Calculated properties

Q: What does revPBE give for MgAl2SiO6 (P-6m2) (at 3 GPa)?
A: The computed E_g^dir is 1.353 eV.

Task: estimate the PBE result for the yttrium scandium indium nitride YSc2In2N5 (Immm, no. 71).
Answer: computed E_g^dir 1.214 eV

Task: estimate the HSE06@PBE result for γ-yttrium pyrosilicate (P2_1/c, no. 14) (-2.25% equibiaxial strain in (001), other strain components zero).
Answer: computed E_g^dir 7.097 eV

Task: estimate the r2SCANh result for Ca2TiSnO6 (P4/mmm).
Answer: computed E_g^dir 3.784 eV